Simulation summary

Within PBE0-D3(BJ)/SMD//B3LYP-D4, the aqueous cleavage of the Ge-O bond of GeF3-OSi(OH)3 (a cluster model of a silicate of Ge) by F⁻ (3 further explicit waters, etchant at 1 mol/L, associative path) (remark: this method missed its lab check) is found to have a G_rel of the reactant complex (RC) at 25 °C, with the infinitely separated reactants set to zero of 7.2 kJ mol⁻¹, a Gibbs energy change from the separated reactants to the first intermediate (adduct) at 25 °C of -73.8 kJ mol⁻¹, a relative free energy of TS2 at 25 °C (Ge-O bond formation, separated reactants taken as zero) of -51.1 kJ mol⁻¹, a Gibbs free energy change from the separated reactants to the second intermediate, an adduct, at 25 °C of -81.7 kJ mol⁻¹, a Gibbs free energy change at 25 °C from the separated reactants to the third transition state (2 H transfers) of -51.1 kJ mol⁻¹ and a relative Gibbs energy of intermediate 3 (adduct, 25 °C, separated reactants = 0) of -63.0 kJ mol⁻¹.
aqueous cleavage of the Ge-O bond in Ge(GeH3)2(OH)-OGeH3 (cluster model of germanium's native oxide) by H3PO4 (1 M etchant, 3 more waters treated explicitly, associative channel) was studied in ωB97M-V/C-PCM//B3LYP-D4 (remark: this method missed its lab check), where its G_rel of the reactant complex (RC) at 25 °C, with the infinitely separated reactants set to zero equals 17.0 kJ mol⁻¹, its ΔG at 25 °C from the separated reactants to the first transition state (Ge–O bond formation with hydrogen transfer) equals 68.6 kJ mol⁻¹, its Gibbs energy change from the separated reactants to the first intermediate (adduct) at 25 °C equals 25.4 kJ mol⁻¹, its free energy of the hydrogen-transfer transition state TS2 with respect to the isolated reactants at 25 °C equals 34.6 kJ mol⁻¹, its Gibbs free energy change from the separated reactants to the second intermediate, an adduct, at 25 °C equals 43.6 kJ mol⁻¹ and its TS3 free energy relative to infinitely separated reactants (Ge–O scission with 2 H transfers, T = 25 °C) equals 45.4 kJ mol⁻¹.
Within ωB97M-V/C-PCM//B3LYP-D4, the reaction of HCl with Al(OH)2(H2O)–PH2 (model compound for AlP) that cleaves the Al–P linkage in aqueous solution (microsolvated by 3 additional H2O, c(preassociated etchant) = 1 mol/L, entering ligand first adds to the metal center) (remark: this method missed its lab check; includes the metal's uptake of water; the metal may hold too few waters) is found to have a G_rel of the reactant complex (RC) at 25 °C, with the infinitely separated reactants set to zero of -34.7 kJ mol⁻¹, a Gibbs free energy change at 25 °C from the separated reactants to transition state 1 (Al-Cl bond-forming step) of -16.8 kJ mol⁻¹, a G(first intermediate) − G(separated reactants) at 25 °C (intermediate with the bond intact and a new non-water group on the metal) of -42.9 kJ mol⁻¹, a free energy of the hydrogen-transfer transition state TS2 with respect to the isolated reactants at 25 °C of 1.1 kJ mol⁻¹, a free energy of intermediate 2, with the bond unbroken and a new non-aqua ligand on the metal centre, relative to the isolated reactants at 25 °C of -84.3 kJ mol⁻¹ and a G(product complex) − G(separated reactants) at 25 °C of -115.6 kJ mol⁻¹.
Within r²SCAN-D4/SMD//B3LYP-D4, the aqueous cleavage of the Si-O bond of SiF3-OSn(OH)3 (a cluster model of a silicate of Sn) by water (3 further explicit waters, in pure water, associative path) (remark: this method missed its lab check; includes the metal's uptake of water; the metal may hold too few waters; forms with a further bridge, which can be much lower, were left out) is found to have a G_rel of the reactant complex (RC) at 25 °C, with the infinitely separated reactants set to zero of -58.5 kJ mol⁻¹, a Gibbs free energy change at 25 °C from the separated reactants to transition state 1 (Si-O bond-forming step) of -27.7 kJ mol⁻¹, a Gibbs energy change from the separated reactants to the first intermediate (adduct) at 25 °C of -35.7 kJ mol⁻¹, a Gibbs free energy change from the separated reactants to the second intermediate, an adduct, at 25 °C of -50.1 kJ mol⁻¹, a Gibbs free energy change at 25 °C from the separated reactants to the third transition state (2 H transfers) of -25.1 kJ mol⁻¹ and a relative Gibbs energy of intermediate 3 (adduct, 25 °C, separated reactants = 0) of -41.1 kJ mol⁻¹.
the Ge–H bond of the SiGe model cluster Ge(SiH3)3–H oxidized by aqueous H2O2 in the presence of HF (microsolvated by 3 additional waters, 1 M etchant with its components preassociated, oxidation in a single step) was studied in LC-ωPBE-D3(BJ)/SMD//B3LYP-D4 (remark: this method missed its lab check), where its G_rel of the reactant complex (RC) at 25 °C, with the infinitely separated reactants set to zero equals 24.1 kJ mol⁻¹, its Gibbs energy of the transition state relative to the separated reactants (Ge-O forms, H-O forms, Ge-H breaks, O-O breaks and H transfer, 25 °C) equals 165.0 kJ mol⁻¹ and its G(product complex) − G(separated reactants) at 25 °C equals -335.0 kJ mol⁻¹.
OH⁻-mediated Si–N bond scission in the SiCN model cluster SiF3-N(CH3)SiH3 in water (1 M etchant, 3 more waters treated explicitly, associative channel) was studied in r²SCAN-D4/SMD//B3LYP-D4 (remark: this method missed its lab check), where its G_rel of the reactant complex (RC) at 25 °C, with the infinitely separated reactants set to zero equals 31.5 kJ mol⁻¹, its ΔG at 25 °C from the separated reactants to the first transition state (Si–O bond formation with hydrogen transfer) equals 35.4 kJ mol⁻¹, its Gibbs energy change from the separated reactants to the first intermediate (adduct) at 25 °C equals -63.1 kJ mol⁻¹, its free energy of the hydrogen-transfer transition state TS2 with respect to the isolated reactants at 25 °C equals -29.8 kJ mol⁻¹, its Gibbs free energy change from the separated reactants to the second intermediate, an adduct, at 25 °C equals -33.5 kJ mol⁻¹ and its relative Gibbs energy of intermediate 3 (adduct, 25 °C, separated reactants = 0) equals -43.5 kJ mol⁻¹.
Within ωB97M-V/C-PCM//B3LYP-D4, the aqueous-phase oxidation of Si(GeH3)(OH)2-GeH3 (a model cluster for SiGe) with H2SO5 at the Si-Ge bond (stepwise oxidation by 1 molar preassociated etchant with 3 added explicit waters) (remark: this method missed its lab check) is found to have a G_rel of the reactant complex (RC) at 25 °C, with the infinitely separated reactants set to zero of 11.6 kJ mol⁻¹, a ΔG at 25 °C from the separated reactants to the first transition state (Si–O bond formation with hydrogen transfer) of 54.3 kJ mol⁻¹, a ΔG of the adduct intermediate with respect to the separate reactants at 25 °C of 52.6 kJ mol⁻¹, a Gibbs energy of the second transition state relative to the separated reactants, Ge-O forms, Si-Ge breaks, O-O breaks and 2 H transfers, 25 °C of 79.8 kJ mol⁻¹ and a G(product complex) − G(separated reactants) at 25 °C of -467.1 kJ mol⁻¹.
Within PBE0-D3(BJ)/SMD//B3LYP-D4, scission of the Si–N bond of SiF2–NH in the SiNx ring cluster SiF2NH(SiH2NH)3 by HF accompanied by H3O⁺ in aqueous solution (explicit solvation by 3 extra waters, 1 molar etchant in preassociated form, associative channel) (remark: this method missed its lab check) is found to have a G_rel of the reactant complex (RC) at 25 °C, with the infinitely separated reactants set to zero of 15.2 kJ mol⁻¹, a free energy of activation from the separated reactants to the first transition state at 25 °C (Si–F bond formation with 2 hydrogen transfers) of 35.7 kJ mol⁻¹, a Gibbs energy change from the separated reactants to the first intermediate (adduct) at 25 °C of 1.6 kJ mol⁻¹, a Gibbs free energy change from the separated reactants to the second intermediate, an adduct, at 25 °C of -16.5 kJ mol⁻¹ and a G(product complex) − G(separated reactants) at 25 °C of -71.1 kJ mol⁻¹.
Within LC-ωPBE-D3(BJ)/SMD//B3LYP-D4, the aqueous cleavage of the Ge-N bond of GeF3-NH2 (a cluster model of the oxidised surface of a nitride of Ge) by HF with H3O⁺ (3 further explicit waters, etchant at 1 mol/L, its parts already together, associative path) (remark: this method missed its lab check) is found to have a G_rel of the reactant complex (RC) at 25 °C, with the infinitely separated reactants set to zero of 29.3 kJ mol⁻¹, a ΔG at 25 °C from the separated reactants to the first transition state (Ge–F bond formation with hydrogen transfer) of 31.8 kJ mol⁻¹, a Gibbs energy change from the separated reactants to the first intermediate (adduct) at 25 °C of -3.5 kJ mol⁻¹, a Gibbs free energy change from the separated reactants to the second intermediate, an adduct, at 25 °C of -49.0 kJ mol⁻¹, a Gibbs energy at 25 °C of the third activated complex (formation of the Ge–O bond and transfer of hydrogen) taking the separated reactants as zero of -42.6 kJ mol⁻¹ and a relative Gibbs energy of intermediate 3 (adduct, 25 °C, separated reactants = 0) of -84.4 kJ mol⁻¹.
the Ge(GeH3)2(OH)-GeH3 + H2SO5 reaction in water (Ge–Ge bond oxidation, Ge cluster model) (microsolvated by 3 additional waters, 1 M etchant with its components preassociated, oxidation in a single step) was studied in LC-ωPBE-D3(BJ)/SMD//B3LYP-D4 (remark: this method missed its lab check), where its G_rel of the reactant complex (RC) at 25 °C, with the infinitely separated reactants set to zero equals 1.8 kJ mol⁻¹, its relative Gibbs energy of the TS referenced to separated reactants (2 Ge-O bonds formed, Ge-Ge bond broken, O-O bond broken, H transferred, 25 °C) equals 129.1 kJ mol⁻¹ and its G(product complex) − G(separated reactants) at 25 °C equals -384.2 kJ mol⁻¹.
the aqueous cleavage of the Si-Si bond of SiH3-SiH3 (a cluster model of silicon) by water (no further explicit waters, etchant at 1 mol/L, direct path with no adduct) was studied in r²SCAN-D4/SMD//B3LYP-D4 (remark: this method missed its lab check; a structure keeps a stray imaginary mode), where its G_rel of the reactant complex (RC) at 25 °C, with the infinitely separated reactants set to zero equals 10.3 kJ mol⁻¹.
the aqueous cleavage of the Ge-O bond of Ge(GeH3)3-OH (a cluster model of germanium) by water (microsolvated by 3 additional waters, in pure water, associative channel) was studied in PBE0-D3(BJ)/SMD//B3LYP-D4 (remark: this method missed its lab check), where its G_rel of the reactant complex (RC) at 25 °C, with the infinitely separated reactants set to zero equals 7.6 kJ mol⁻¹, its ΔG of the adduct intermediate with respect to the separate reactants at 25 °C equals 107.8 kJ mol⁻¹ and its G(product complex) − G(separated reactants) at 25 °C equals 9.1 kJ mol⁻¹.
the reaction of HF with NbO(OH)2–ONbO(OH)2 (model compound for Nb2O5) that cleaves the Nb–O linkage in aqueous solution (3 additional explicit waters, etchant concentration 1 mol/L, via initial coordination of the entering group to the metal) was studied in LC-ωPBE-D3(BJ)/SMD//B3LYP-D4 (remark: this method missed its lab check; includes the metal's uptake of water; the metal may hold too few waters; forms with a further bridge, which can be much lower, were left out), where its G_rel of the reactant complex (RC) at 25 °C, with the infinitely separated reactants set to zero equals -22.8 kJ mol⁻¹, its ΔG at 25 °C from the separated reactants to the first transition state (Nb–F bond formation with hydrogen transfer) equals -9.6 kJ mol⁻¹, its ΔG(INT) relative to isolated reactants (bond unbroken, new metal-bound group other than H₂O, T = 25 °C) equals -59.6 kJ mol⁻¹, its ΔG‡(TS2) with respect to the separated reactants for Nb–O bond scission at 25 °C equals -26.2 kJ mol⁻¹ and its G(product complex) − G(separated reactants) at 25 °C equals -37.4 kJ mol⁻¹.
Within ωB97M-V/SMD//B3LYP-D4, Ge-Si bond oxidation by H2O2 + NH3 in water (SiGe, cluster model GeH3-SiH3) (stepwise oxidation by 1 molar preassociated etchant with 3 added explicit waters) (remark: this method missed its lab check) is found to have a G_rel of the reactant complex (RC) at 25 °C, with the infinitely separated reactants set to zero of 28.2 kJ mol⁻¹, a Gibbs free energy change at 25 °C from the separated reactants to transition state 1 (Si-O bond-forming step) of 58.8 kJ mol⁻¹, a ΔG(INT) vs. separated reactants (bond intact, 25 °C) of 55.3 kJ mol⁻¹, a Gibbs energy of the second transition state relative to the separated reactants (Ge-O forms, Ge-Si breaks, O-O breaks and H transfer, 25 °C) of 82.6 kJ/mol and a G(product complex) − G(separated reactants) at 25 °C of -396.8 kJ mol⁻¹.
borosilicate glass B-O scission by H2PO4⁻ (aqueous, cluster model BF2-OSi(OH)3) (1 M etchant, 3 more waters treated explicitly, associative channel) was studied in PBE0-D3(BJ)/SMD//B3LYP-D4 (remark: this method missed its lab check), where its G_rel of the reactant complex (RC) at 25 °C, with the infinitely separated reactants set to zero equals -4.6 kJ mol⁻¹, its ΔG of the adduct intermediate with respect to the separate reactants at 25 °C equals -62.6 kJ mol⁻¹ and its G(product complex) − G(separated reactants) at 25 °C equals -61.8 kJ mol⁻¹.
H3O⁺-mediated hydrolytic rupture of the Ti–N bond of the oxidized titanium nitride surface model Ti(OH)3-NHTi(OH)3 in aqueous acid (3 more waters included explicitly, 1 mol dm⁻³ etchant, proceeds by hydrolysis) was studied in r²SCAN-D4/SMD//B3LYP-D4 (remark: this method missed its lab check; includes the metal's uptake of water; the metal may hold too few waters; forms with a further bridge, which can be much lower, were left out), where its G_rel of the reactant complex (RC) at 25 °C, with the infinitely separated reactants set to zero equals -42.6 kJ mol⁻¹ and its G(product complex) − G(separated reactants) at 25 °C equals -103.9 kJ mol⁻¹.
Within PBE0-D3(BJ)/SMD//B3LYP-D4, the aqueous oxidation of the Si-As bond of SiH2(OH)-AsH2 (a cluster model of arsenic-doped silicon) by H2O2 with NH3 (stepwise oxidation by 1 molar preassociated etchant with 3 added explicit waters) (remark: this method missed its lab check) is found to have a G_rel of the reactant complex (RC) at 25 °C, with the infinitely separated reactants set to zero of 14.1 kJ mol⁻¹, a ΔG at 25 °C from the separated reactants to the first transition state (Si–O bond formation with hydrogen transfer) of 45.7 kJ mol⁻¹, a ΔG of the adduct intermediate with respect to the separate reactants at 25 °C of 31.9 kJ mol⁻¹, a relative free energy ΔG of transition state 2 (H transfer accompanying As–O formation and rupture of Si–As and O–O) at 25 °C with the separated reactants taken as zero of 45.6 kJ mol⁻¹ and a G(product complex) − G(separated reactants) at 25 °C of -355.6 kJ mol⁻¹.
the aqueous cleavage of the Si-O bond of Si(CH=CH2)(CH3)2-OSiH3 (a cluster model of a silylated oxide or low-k film) by HF (1 M etchant, 3 more waters treated explicitly, associative channel) was studied in ωB97M-V/SMD//B3LYP-D4 (remark: this method missed its lab check), where its G_rel of the reactant complex (RC) at 25 °C, with the infinitely separated reactants set to zero equals 26.1 kJ mol⁻¹, its free energy of activation from the separated reactants to the first transition state at 25 °C (Si–F bond formation with 2 hydrogen transfers) equals 98.5 kJ mol⁻¹, its ΔG of the adduct intermediate with respect to the separate reactants at 25 °C equals 95.5 kJ mol⁻¹ and its G(product complex) − G(separated reactants) at 25 °C equals 15.6 kJ mol⁻¹.
Within ωB97M-V/SMD//B3LYP-D4, the aqueous cleavage of the Si-O bond of Si(OH)F2-OH by F⁻ with NH4⁺ (explicit solvation by 3 extra waters, 1 molar etchant in preassociated form, associative channel) (remark: this method missed its lab check) is found to have a G_rel of the reactant complex (RC) at 25 °C, with the infinitely separated reactants set to zero of 2.0 kJ mol⁻¹, a Gibbs free energy change at 25 °C from the separated reactants to transition state 1 (Si-F bond-forming step) of 19.4 kJ mol⁻¹, a Gibbs energy change from the separated reactants to the first intermediate (adduct) at 25 °C of -14.9 kJ mol⁻¹, a Gibbs free energy change from the separated reactants to the second intermediate, an adduct, at 25 °C of 35.7 kJ mol⁻¹, a ΔG(TS3, Si–O cleavage + H transfer) vs. separated reactants at 25 °C of 40.6 kJ mol⁻¹ and a G(product complex) − G(separated reactants) at 25 °C of 12.8 kJ mol⁻¹.
Within ωB97M-V/SMD//B3LYP-D4, the silicon nitride wet-etch step in which aqueous F⁻ with NH4⁺ breaks the Si-N bond of the model cluster Si(NH2)2(OH)-NH2 (explicit solvation by 3 extra waters, 1 molar etchant in preassociated form, associative channel) (remark: this method missed its lab check) is found to have a G_rel of the reactant complex (RC) at 25 °C, with the infinitely separated reactants set to zero of 11.7 kJ mol⁻¹, a Gibbs free energy change at 25 °C from the separated reactants to transition state 1 (Si-F bond-forming step) of 30.2 kJ mol⁻¹, a ΔG of the adduct intermediate with respect to the separate reactants at 25 °C of -20.8 kJ mol⁻¹, a ΔG‡(TS2) with respect to the separated reactants for Si–N bond scission at 25 °C of -0.6 kJ mol⁻¹ and a G(product complex) − G(separated reactants) at 25 °C of -59.9 kJ mol⁻¹.
the aqueous oxidation of the Ge-Ge bond of GeH2(GeH3)-GeH3 (a cluster model of germanium) by HO2⁻ (2 further explicit waters, etchant at 1 mol/L, one-step oxidation) was studied in ωB97M-V/SMD//B3LYP-D4 (remark: this method missed its lab check), where its G_rel of the reactant complex (RC) at 25 °C, with the infinitely separated reactants set to zero equals 27.0 kJ mol⁻¹, its relative Gibbs energy of the TS referenced to separated reactants (2 Ge-O bonds formed, Ge-Ge bond broken, O-O bond broken, H transferred, 25 °C) equals 121.8 kJ mol⁻¹ and its G(product complex) − G(separated reactants) at 25 °C equals -315.1 kJ mol⁻¹.
the wet-etch step in which HF and H3O⁺ in water jointly break the In-N bond of the InN cluster model InF2(H2O)-NHIn(OH)2(H2O) (microsolvated by 3 additional H2O, c(preassociated etchant) = 1 mol/L, entering ligand first adds to the metal center) was studied in r²SCAN-D4/SMD//B3LYP-D4 (remark: this method missed its lab check; includes the metal's uptake of water; the metal may hold too few waters; forms with a further bridge, which can be much lower, were left out), where its G_rel of the reactant complex (RC) at 25 °C, with the infinitely separated reactants set to zero equals -125.2 kJ mol⁻¹, its Gibbs free energy change at 25 °C from the separated reactants to transition state 1 (In-F bond-forming step) equals -101.9 kJ mol⁻¹, its ΔG(INT) relative to isolated reactants (bond unbroken, new metal-bound group other than H₂O, T = 25 °C) equals -139.6 kJ mol⁻¹, its free energy of the second transition state (In–N bond breaking and 2 hydrogen transfers) with respect to the isolated reactants at 25 °C equals -61.7 kJ mol⁻¹ and its G(product complex) − G(separated reactants) at 25 °C equals -158.5 kJ mol⁻¹.
Within ωB97M-V/SMD//B3LYP-D4, silicon–fluorine bond scission in Si(OH)3-F on reaction with OH⁻ under aqueous conditions (1 M etchant, 6 more waters treated explicitly, associative channel) (remark: this method missed its lab check) is found to have a G_rel of the reactant complex (RC) at 25 °C, with the infinitely separated reactants set to zero of -32.2 kJ mol⁻¹, a ΔG at 25 °C from the separated reactants to the first transition state (Si–O bond formation with hydrogen transfer) of 26.5 kJ mol⁻¹, a ΔG of the adduct intermediate with respect to the separate reactants at 25 °C of -25.5 kJ mol⁻¹, a ΔG‡(TS2) with respect to the separated reactants for Si–F bond scission at 25 °C of -4.8 kJ mol⁻¹ and a G(product complex) − G(separated reactants) at 25 °C of -42.9 kJ mol⁻¹.
Within LC-ωPBE-D3(BJ)/SMD//B3LYP-D4, F⁻-mediated scission, with NH4⁺ present, of the Ge-Ge σ bond in Ge(GeH3)2(OH)-GeH3 in water (cluster model of germanium) (1 M pre-complexed etchant, +3 explicit H2O, direct reaction, no adduct formed) (remark: this method missed its lab check) is found to have a G_rel of the reactant complex (RC) at 25 °C, with the infinitely separated reactants set to zero of 24.4 kJ mol⁻¹, a Gibbs free energy of the intermediate (bond cleaved, new group on the central atom) relative to the separated reactants at 25 °C of 131.5 kJ mol⁻¹, a free energy of the hydrogen-transfer transition state TS2 with respect to the isolated reactants at 25 °C of 142.2 kJ mol⁻¹ and a G(product complex) − G(separated reactants) at 25 °C of 40.9 kJ mol⁻¹.